ordered NbSi0.75Ge0.25S in I-42m, No. 121
functional: rVV10
lowest optical phonon at the zone centre (negative if imaginary): 100.9 cm⁻¹

strontium lithium arsenide (SrLiAs) in P-6m2, No. 187
functional: HSE06 hybrid DFT
lowest optical phonon at the zone centre (negative if imaginary): 97.70 cm⁻¹

scheelite-type LuVO4, +1.5% shear, axes [100] and [001]
functional: r2SCAN meta-GGA
lowest optical phonon at the zone centre (negative if imaginary): 113.2 cm⁻¹
mean electronic relative permittivity: 4.845
long-wavelength refractive index (mean over directions): 2.201

hafnium titanium niobium nitride (HfTi2NbN4) in Pmm2, No. 25
functional: DFT (PBEsol)
lowest optical phonon at the zone centre (negative if imaginary): 175.4 cm⁻¹
electron-phonon coupling constant λ: 0.465
electrons' mean free path at 300 K: 4.844 nm

ordered Mg0.75Zn0.25Se in Amm2, No. 38, ε_biax = -2% in the (010) plane
functional: r2SCAN meta-GGA
lowest optical phonon at the zone centre (negative if imaginary): 19.65 cm⁻¹
mean electronic relative permittivity: 4.503
long-wavelength refractive index (mean over directions): 2.122

Zr2PdCu3In2 in P-4m2
functional: MACE-MPA-0 (machine-learned potential)
lowest optical phonon at the zone centre (negative if imaginary): 38.60 cm⁻¹

intermetallic SrZnPt2Sn in I-4m2, No. 119
functional: DFT (PBEsol)
lowest optical phonon at the zone centre (negative if imaginary): 78.34 cm⁻¹
resistivity from phonons at 300 K (in the basal plane): 12.98 μΩ cm
resistivity from phonons at 300 K (along c): 18.89 μΩ cm
electron-phonon coupling constant λ: 0.418
electrons' mean free path at 300 K: 8.885 nm

copper tungsten selenide (CuWSe4) in P2/c, No. 13
functional: DFT (PBEsol)
lowest optical phonon at the zone centre (negative if imaginary): -65.20 cm⁻¹

In2Al3N3P2 in R3m, No. 160, at the lattice parameters of Ga2Al3N3P2
functional: r2SCAN meta-GGA
lowest optical phonon at the zone centre (negative if imaginary): 15.93 cm⁻¹

CaZn4SeTe4 in Imm2, No. 44
functional: r2SCAN meta-GGA
lowest optical phonon at the zone centre (negative if imaginary): 19.36 cm⁻¹
mean electronic relative permittivity: 6.765
long-wavelength refractive index (mean over directions): 2.601

ordered In0.5Ga0.5AlO3 in R-3, No. 148, -1% strain applied along the [0001] axis
functional: DFT (PBEsol)
lowest optical phonon at the zone centre (negative if imaginary): 121.0 cm⁻¹
mean lattice thermal conductivity at 300 K: 9.240 W/(m K)
lattice thermal conductivity across the c axis at 300 K: 10.23 W/(m K)
lattice thermal conductivity along the c axis at 300 K: 7.265 W/(m K)
mean lattice thermal conductivity at 300 K with a single isotope of each element: 9.258 W/(m K)

AlBiSe3 in C2/m
functional: rVV10
lowest optical phonon at the zone centre (negative if imaginary): 19.38 cm⁻¹

ordered In0.5Ga0.5S0.5Se0.5 in C2/m, No. 12
functional: r2SCAN+rVV10
lowest optical phonon at the zone centre (negative if imaginary): 36.14 cm⁻¹

baddeleyite-type NbNO in P21/c, +1.5% biaxial strain in the (010) plane
functional: DFT (PBEsol)
lowest optical phonon at the zone centre (negative if imaginary): 154.6 cm⁻¹
mean electronic relative permittivity: 10.59
long-wavelength refractive index (mean over directions): 3.254

Sr2CuInO3Te in P4/nmm, No. 129
functional: r2SCAN meta-GGA
lowest optical phonon at the zone centre (negative if imaginary): -67.32 cm⁻¹

lutetium gallium telluride (Lu2GaTe) in R-3m, No. 166
functional: DFT (PBEsol)
lowest optical phonon at the zone centre (negative if imaginary): 91.60 cm⁻¹
resistivity from phonons at 300 K (in the basal plane): 29.86 μΩ cm
resistivity from phonons at 300 K (along c): 58.49 μΩ cm
electron-phonon coupling constant λ: 0.364
electrons' mean free path at 300 K: 7.298 nm

indium gold antimonide (In4AuSb5) in Imm2, No. 44, at the lattice parameters of In4GaSb5
functional: PET-OMAD-S (machine-learned potential)
lowest optical phonon at the zone centre (negative if imaginary): 20.67 cm⁻¹

ordered CdS0.25Se0.75 in R3m, No. 160, ε_biax = +2% in the (0001) plane
functional: HSE06 hybrid DFT
lowest optical phonon at the zone centre (negative if imaginary): 30.83 cm⁻¹

CaPt2Sn in P4/mmm
functional: PET-OMat-S (machine-learned potential)
lowest optical phonon at the zone centre (negative if imaginary): 49.55 cm⁻¹

ordered RbGa0.5Al0.5O2 in I-4, No. 82
functional: PET-MAD-S 1.6 (machine-learned potential)
lowest optical phonon at the zone centre (negative if imaginary): 58.11 cm⁻¹

Sc2CF2 in R-3m, +2.25% biaxial strain in the (0001) plane, other dimensions held
functional: PET-MAD-S 1.6+D3(BJ) (machine-learned potential)
lowest optical phonon at the zone centre (negative if imaginary): 167.3 cm⁻¹

rubidium tin arsenide (RbSnAs) in P3m1, No. 156
functional: DFT (PBEsol)
lowest optical phonon at the zone centre (negative if imaginary): 66.80 cm⁻¹

RbInO2 in R3m
functional: DFT (PBEsol)
lowest optical phonon at the zone centre (negative if imaginary): 75.34 cm⁻¹
mean electronic relative permittivity: 4.110
mean lattice thermal conductivity at 300 K: 7.860 W/(m K)
lattice thermal conductivity across the c axis at 300 K: 9.419 W/(m K)
lattice thermal conductivity along the c axis at 300 K: 4.743 W/(m K)
mean lattice thermal conductivity at 300 K with a single isotope of each element: 7.919 W/(m K)

intermetallic NbCo3Al2 in P4/mmm, No. 123, at a pressure of 5 GPa
functional: r2SCAN meta-GGA
lowest optical phonon at the zone centre (negative if imaginary): 143.9 cm⁻¹